Simulation summary

## one Bi adatom at the triangular-microfaceted B step of the Al(111) surface
r²SCAN+rVV10 results
remark: this method missed its lab check on barriers
hopping barrier on the upper terrace: 0.158 eV
hopping barrier along the step's foot: 0.525 eV
barrier for descending the step by a hop, from its upper edge: 0.409 eV
Ehrlich-Schwoebel barrier by a hop (descent saddle less terrace saddle): 0.086 eV

## one Mn adatom at the triangular-microfaceted B step of the Ru(0001) surface
RPBE results
remark: the same calculation in r2SCAN+rVV10 missed its lab check on barriers
hopping barrier on the upper terrace: 0.159 eV
hopping barrier along the step's foot: 0.269 eV
barrier for descending the step by a hop, from its upper edge: 0.577 eV
Ehrlich-Schwoebel barrier by a hop (descent saddle less terrace saddle): 0.539 eV
barrier for descending the step by exchange, from its upper edge: 0.891 eV
Ehrlich-Schwoebel barrier by exchange (descent saddle less terrace saddle): 0.854 eV

## isolated Sb adatom at a close-packed step edge of Ir(100)
r²SCAN+rVV10 results
remark: this method missed its lab check on barriers
hopping barrier on the upper terrace: 1.093 eV
hopping barrier along the step's foot: 0.669 eV
barrier for descending the step by a hop, from its upper edge: 1.348 eV
Ehrlich-Schwoebel barrier by a hop (descent saddle less terrace saddle): 0.256 eV

## a single Ta adatom at an A step (with a square microfacet) of Ni(111)
RPBE results
remark: the same calculation in r2SCAN+rVV10 missed its lab check on barriers; the adatom is metastable, as it's lower once it enters or rearranges the surface
hopping barrier on the upper terrace: 0.089 eV
hopping barrier along the step's foot: 0.432 eV
barrier for descending the step by a hop, from its upper edge: 1.375 eV
Ehrlich-Schwoebel barrier by a hop (descent saddle less terrace saddle): 1.327 eV
barrier for descending the step by exchange, from its upper edge: 0.009 eV
Ehrlich-Schwoebel barrier by exchange (descent saddle less terrace saddle): -0.040 eV